Calculations on a freestanding 1.12 nm thick membrane with (111) surface orientation, made of ruthenium aluminide (Pm-3m, no. 221) (13-atomic-layer slab, Al termination on both surfaces, ordered N overlayer adsorbed on the upper one at a coverage of 6.5 atoms/nm², 300 K, current ∥ [10-1]) with RPBE on rescaled r2SCAN geometries (remark: not checked against measurements) yield a ballistic conductance per width of 8.90 G₀/nm, a ballistic conductance per cross-sectional area of 0.608 ×10¹⁵ S/m², a ratio to the bulk's ballistic conductance per area of 0.458, a ratio to the bulk's conductivity (at the same constant relaxation time) of 0.194 and a ratio to the clean film's ballistic conductance (along the same crystal direction) of 0.838.